First-principles data

Calculations on dysprosium on the indium site in InAlSb₂ (indium aluminum antimonide) [P4̄m2] (in the growth regime where the defect forms most readily) with r2SCAN+rVV10 with HSE06 band edges yield an E_f(q = 0, EF = E_VBM) of 1.88 eV, an E_f(q = -1, EF = E_VBM) of 3.49 eV and an E_f(q = -2, EF = E_VBM) of 5.29 eV. With r2SCAN+rVV10 with HSE06 band edges, we obtain for P on S's site in RbYS2 [R-3m] (in the growth that favours it most) an E_f(q = +3, EF = E_VBM) of -0.22 eV, an E_f(q = +2, EF = E_VBM) of 0.20 eV, an E_f(q = +1, EF = E_VBM) of 0.83 eV, an E_f(q = 0, EF = E_VBM) of 1.62 eV and an E_f(q = -1, EF = E_VBM) of 2.98 eV. Calculations on Pb on Bi's site in BiSb3Te6 [Cm] (in the growth that favours it most) with r2SCAN+rVV10 with HSE06 band edges yield an E_f(q = 0, EF = E_VBM) of 0.15 eV and an E_f(q = -1, EF = E_VBM) of 0.15 eV. Calculations on a phosphorus-on-arsenic antisite in Zn₂Ge₂AsP₃ [C2] (in the growth regime where the defect forms most readily) with r2SCAN with HSE06 band edges yield an E_f(q = 0, EF = E_VBM) of -0.04 eV.